First-principles data

Task: estimate the PBE result for an isolated sheet of Br6Cu2Re.
Answer: ionisation energy 5.63 eV

Task: estimate the optB88-vdW result for monoclinic S5Se2TeZr4 (Cm).
Answer: volume 24.9 Å3/atom

Q: What does r²SCAN give for tetragonal LiNPb (P4_2/mmc) (remark: without LO-TO splitting)?
A: The maximum zone-center phonon frequency (no LO-TO splitting) is 750 1/cm.

Q: What does PBE give for KFeCr2O8 (C2/m) (+1% biaxial strain in the (001) plane) (remark: doubtful)?
A: The effective mass of electrons is 1.15 m_0.

Q: What does r²SCAN+SOC give for cubic Ga3Y (Pm-3m) (at 10 GPa)?
A: The near-Fermi-level density of states (DOS, window half-width ≈ 0.2 eV) is 0.356 states/eV per atom and the Fermi-surface average of vF is 8.310 10⁵ m/s.

Task: estimate the r²SCAN result for trigonal Ga5N6Y (P3m1).
Answer: volume 12.6 Å3/atom

Q: What does rev-vdW-DF2 give for trigonal Ge2SbScSe5 (P3m1)?
A: The theoretical bandgap energy is 0.59 eV.

Task: estimate the PBE result for trigonal HfO4Si (P-3m1) (keeping the GeSiO4 lattice).
Answer: hole effective mass mh* harmonically averaged over directions 1.358 m_0

Q: What does r²SCAN give for orthorhombic ordered Ge0.5Si0.5O2 (Cmmm) (under uniaxial strain of +3% in the [010] direction)?
A: The theoretical minimum vertical band gap is 3.543 eV.

Task: estimate the LDA+U result for CuScSn2O6 (R3).
Answer: effective mass of electrons 0.28 m_0

Q: What does PBE give for orthorhombic NbO4Sc (Cmmm) (under +2.4% shear between [100] and [001])?
A: The effective mass of electrons is 0.84 m_0.

Q: What does r²SCAN give for rhombohedral ordered RuGe0.75Si0.25 (R3) ((0001) plane strained biaxially by -2%)?
A: The strain-induced change in total energy is 15.42 meV atom⁻¹ and the mean in-plane stress (negative in compression) is -8.881 GPa.